- dimanganese phosphide (space group P6̄2m): DFT-PBE D(E) averaged from about 0.4 eV below to about 0.4 eV above EF 0.859 states/eV per atom, DOS spin polarization near EF 26.94 %, maximum atom-resolved spin moment 2.642 μ_B [observed: ordered moment = 1.68 μB (hexagonal, for Mn, 4.2 K, Mn II site)]
- C54 titanium disilicide, neutral B interstitial (Bᵢ), simulation box of 36 atoms: DFT-PBE D(E) averaged from about 0.4 eV below to about 0.4 eV above EF 0.308 states/eV per atom
- C15 CaAl₂, Ca-site La (La_Ca), dopant: La, 25%: DFT-PBE D(E) averaged from about 0.4 eV below to about 0.4 eV above EF 0.529 states/eV per atom
- Sc3TiN4 (space group Pm-3m): DFT (r2SCAN) D(E) averaged from about 0.4 eV below to about 0.4 eV above EF 0.168 states/eV per atom
- As4 Mo3 Nb1 (space group Pm), As-site P (P_As) (site 1 of 4), at a (001) biaxial strain of -1% (ordered structure's axes), site fraction 1/16: DFT-PBEsol D(E) averaged from about 0.4 eV below to about 0.4 eV above EF 0.568 states/eV per atom
- zircon-type dysprosium vanadate: DFT-PBEsol D(E) averaged from about 0.4 eV below to about 0.4 eV above EF 0.977 states/eV per atom, DOS spin polarization near EF -100 %, maximum atom-resolved spin moment 4.858 μ_B [observed: ordered moment = 9 μB (for Dy, 1.85 K)]
- NiPd3GeSi3 (space group Pm): DFT-PBEsol D(E) averaged from about 0.4 eV below to about 0.4 eV above EF 0.287 states/eV per atom, ΔE_mix vs. Pm Ni₄GeSi₃ and Pm Pd₄GeSi₃ 19.27 meV per atom
- Al8 Mo1 Ti3 (space group Amm2), neutral C interstitial (Cᵢ), simulation box of 36 atoms: DFT (r2SCAN) D(E) averaged from about 0.4 eV below to about 0.4 eV above EF 0.502 states/eV per atom